- monoclinic CaC2-II: diffusion Monte Carlo on cohesion (with LDA's fixed nodes, against r²SCAN+rVV10) cohesive energy correction ΔE_coh from diffusion quantum Monte Carlo -0.14 eV per atom
- Be13Si3B6C2 (P1): diffusion Monte Carlo on cohesion (with LDA's fixed nodes, against r²SCAN) cohesive energy correction ΔE_coh from diffusion quantum Monte Carlo -0.35 eV per atom
- monoclinic SrC2: diffusion Monte Carlo on cohesion (with LDA's fixed nodes, against r²SCAN+rVV10) cohesive energy correction ΔE_coh from diffusion quantum Monte Carlo -0.11 eV per atom
- monoclinic Ba2MgO3 (C2/c, #15): diffusion Monte Carlo on cohesion (with LDA's fixed nodes, against r²SCAN) cohesive energy correction ΔE_coh from diffusion quantum Monte Carlo -0.06 eV per atom
- calcite-type AlBO3 (R-3c): diffusion Monte Carlo on cohesion (with LDA's fixed nodes, against r²SCAN) cohesive energy correction ΔE_coh from diffusion quantum Monte Carlo -0.02 eV per atom
- orthorhombic SrI2 (Pbca, #61): diffusion Monte Carlo on cohesion (with LDA's fixed nodes, against r²SCAN) cohesive energy correction ΔE_coh from diffusion quantum Monte Carlo 0.04 eV per atom
- alpha-TeO2: diffusion Monte Carlo on cohesion (with LDA's fixed nodes, against r²SCAN+rVV10) cohesive energy correction ΔE_coh from diffusion quantum Monte Carlo -0.33 eV per atom
- MgTeO4 (P21/c): diffusion Monte Carlo on cohesion (with LDA's fixed nodes, against r²SCAN+rVV10) cohesive energy correction ΔE_coh from diffusion quantum Monte Carlo -0.36 eV per atom
- Li2BaI4 (I422): diffusion Monte Carlo on cohesion (with LDA's fixed nodes, against r²SCAN) cohesive energy correction ΔE_coh from diffusion quantum Monte Carlo 0.09 eV per atom
- cubic CaF2 (Fm-3m, #225): diffusion Monte Carlo on cohesion (with LDA's fixed nodes, against r²SCAN) cohesive energy correction ΔE_coh from diffusion quantum Monte Carlo -0.08 eV per atom
- K2NiF4-type Ca2SiO4 (I4/mmm): diffusion Monte Carlo on cohesion (with LDA's fixed nodes, against r²SCAN) cohesive energy correction ΔE_coh from diffusion quantum Monte Carlo -0.09 eV per atom
- hexagonal Ca3C3Se (P-6m2, #187): diffusion Monte Carlo on cohesion (with LDA's fixed nodes, against r²SCAN) cohesive energy correction ΔE_coh from diffusion quantum Monte Carlo -0.15 eV per atom
- trigonal Sb2B3N3Te3 (P321, #150): diffusion Monte Carlo on cohesion (with LDA's fixed nodes, against r²SCAN) cohesive energy correction ΔE_coh from diffusion quantum Monte Carlo 0.00 eV per atom
- BaMg2P2 (P-3m1): diffusion Monte Carlo on cohesion (with LDA's fixed nodes, against r²SCAN) cohesive energy correction ΔE_coh from diffusion quantum Monte Carlo -0.13 eV per atom
- monoclinic Cs4(CN)I3 (Cm, #8): diffusion Monte Carlo on cohesion (with LDA's fixed nodes, against r²SCAN) cohesive energy correction ΔE_coh from diffusion quantum Monte Carlo 0.13 eV per atom
- trigonal CaBe4CN2 (P-3m1, #164): diffusion Monte Carlo on cohesion (with LDA's fixed nodes, against r²SCAN) cohesive energy correction ΔE_coh from diffusion quantum Monte Carlo -0.26 eV per atom